{"compound": "(001)-oriented B19 MoRh surface", "system": "d_slab = 4.8 Å", "method": "HISS", "density of states within about 0.2 eV of the Fermi level [states/eV per atom]": 1.030}